compound; symmetry; system; theory; remark; isotropic hyperfine coupling constant of ¹⁰⁷Ag [MHz]; ¹⁰⁷Ag dipolar hyperfine coupling T (A_∥ = a_iso + 2T) [MHz]
ordered Hf0.5Zr0.5O2; Pc; point defect Ag_{Hf}, polar orthorhombic phase, Hf and Zr in alternate (001) planes, charge 0, spin 1/2, about C1 symmetry, nucleus: Ag with 5 O at 1.99 to 2.53 Å, part of the defect, 2.53 Å from the atom with the most spin; PBEsol on HSE06 geometries; "transition-metal guests' couplings missed their lab check; the orbital term is left out, and may be large"; 2.58; -5.37